Calculated properties

- ordered Rb0.5K0.5AlF4 (Cmmm): PBEsol D_calc 3.402 g/cm^3, mean NN distance 1.978 Å, unit-cell parameter a 7.191 Å, lattice constant b 7.191 Å, c 6.240 Å, average bond length from K to its 8 closest atoms 2.876 Å